First-principles data

r2SCAN+rVV10 gives Ce-doped polar orthorhombic HfO₂ (Pca2₁) with Ce on 6.25% of cation sites ((001) epitaxial film, +3% biaxial strain, alloy modeled by one Hf₃₀Ce₂O₆₄ SQS) a mean Born effective charge on Ce atoms of 5.42 e, a mean Born effective charge on Hf atoms of 5.23 e and a mean Born effective charge on O atoms of -2.62 e.
r2SCAN+rVV10 predicts that HfO₂ in the tetragonal P42/nmc phase with 9.38% cerium substitution on the cation sublattice (zero pressure, one Hf₂₉Ce₃O₆₄ SQS) has a mean Born effective charge on Ce atoms of 5.36 e, a mean Born effective charge on Hf atoms of 5.32 e and a mean Born effective charge on O atoms of -2.66 e.
r2SCAN+rVV10 gives Ce-doped polar orthorhombic ZrO₂ (Pca2₁) with Ce on 6.25% of cation sites (zero pressure, one Zr₃₀Ce₂O₆₄ SQS) a mean Born effective charge on Ce atoms of 5.54 e, a mean Born effective charge on Zr atoms of 5.41 e and a mean Born effective charge on O atoms of -2.71 e.
r2SCAN+rVV10 gives Ce-doped polar orthorhombic HfO₂ (Pca2₁) with Ce on 12.5% of cation sites ((111) epitaxial film, 0% biaxial strain, alloy modeled by one Hf₂₈Ce₄O₆₄ SQS) a mean Born effective charge on Ce atoms of 5.49 e, a mean Born effective charge on Hf atoms of 5.27 e and a mean Born effective charge on O atoms of -2.65 e.
r2SCAN+rVV10 predicts that Ce-doped polar orthorhombic HfO₂ (Pca2₁) with Ce on 25% of cation sites (zero pressure, one Hf₂₄Ce₈O₆₄ SQS) has a mean Born effective charge on Ce atoms of 5.52 e, a mean Born effective charge on Hf atoms of 5.33 e and a mean Born effective charge on O atoms of -2.69 e.
r2SCAN+rVV10 gives polar orthorhombic (Pca21) Hf0.5Zr0.5O2 with Ce on 12.5% of the cation sites ((001) film at 0% biaxial strain, one quasi-random Hf14Zr14Ce4O64 cell) a mean Born effective charge on Ce atoms of 5.53 e, a mean Born effective charge on Hf atoms of 5.31 e, a mean Born effective charge on Zr atoms of 5.39 e and a mean Born effective charge on O atoms of -2.69 e.
r2SCAN+rVV10 gives polar orthorhombic (Pca21) ZrO2 with Ce on 6.25% of the cation sites ((111) film at -3% biaxial strain, one quasi-random Zr30Ce2O64 cell) a mean Born effective charge on Ce atoms of 5.59 e, a mean Born effective charge on Zr atoms of 5.41 e and a mean Born effective charge on O atoms of -2.71 e.
r2SCAN+rVV10 predicts that Ce-doped m-Hf₀.₅Zr₀.₅O₂ (P21/c), 9.38 cat% Ce (zero pressure, one Zr₁₅Hf₁₄Ce₃O₆₄ SQS) has a mean Born effective charge on Ce atoms of 5.50 e, a mean Born effective charge on Hf atoms of 5.24 e, a mean Born effective charge on Zr atoms of 5.30 e and a mean Born effective charge on O atoms of -2.65 e.
r2SCAN+rVV10 predicts that polar orthorhombic (Pca21) Hf0.5Zr0.5O2 with Ce on 6.25% of the cation sites ((111) film at +3% biaxial strain, one quasi-random Hf15Zr15Ce2O64 cell) has a mean Born effective charge on Ce atoms of 5.44 e, a mean Born effective charge on Hf atoms of 5.28 e, a mean Born effective charge on Zr atoms of 5.35 e and a mean Born effective charge on O atoms of -2.66 e.